Computed values

Compound	Symmetry	System	Functional	Remark	Result
double perovskite La2LiO6Ta	-	-	PBEsol	-	enthalpy of formation -3.23 eV atom⁻¹
GeSiO4	Pmn21	(100) surface, 4.2 Å film	PBEsol	-	calculated Eg^dir 0.362 eV
HfTiSiGeTe8	-	sheet	r2SCAN	-	mixing energy relative to isostructural HfTiGe2Te8 and HfTiSi2Te8 sheets 0.903 meV per atom
In2SSe	R3m	two-dimensional crystal, 3 layers	PBEsol+D3(BJ)	doubtful	ionisation energy 5.94 eV
ThPd2Si2	I4/mmm	Pt substituting for Pd, 1 in 10	r2SCAN	-	density of states N(E) averaged over approximately EF ± 0.4 eV 0.446 states/eV per atom
Ge3N8Si2Sn	Pm	neutral point defect Sn_Si (site 1 of 2), 28-atom cell	HSE06@PBE	-	calculated largest energy gap near the Fermi level 3.477 eV; calculated HOMO-LUMO gap 3.477 eV
HgSe6Zn5	Pm	-	r2SCAN+D3(BJ)	doubtful: it includes the strain energy of another functional's geometry	enthalpy of formation -0.72 eV atom⁻¹
N2NbTa	P-6m2	point defect C_N, 1 in 24	r2SCAN	-	density of states N(E) averaged over approximately EF ± 0.4 eV 0.197 states/eV per atom
GeN4Si2	P2_1/m	(010) facet, 7.4 Å film	LDA	-	calculated Eg^dir 1.024 eV
AsGa6Sb5	P3m1	neutral point defect As_Ga (site 1 of 6), 36-atom cell, from the pure elements	SevenNet-0+D3(BJ) (machine-learned potential)	-	E_f 0.92 eV
Na3Pb2	C2/m	(110) facet, 15.2 Å film	LDA	-	vacuum work function 2.94 eV
SiGe3	R3m	(11-20) surface, 4.0 Å film, hydrogen-capped	PET-MAD-S 1.6 (machine-learned potential)	-	surface formation energy with respect to the bulk and H2 molecules 0.368 J m⁻²